- Y2Ni4SnGe3 (space group P-4m2), neutral Ge interstitial, 30-atom cell: HSE06 hybrid DFT mean density of states in a window of roughly ±0.4 eV centred on E_F 0.362 states/eV per atom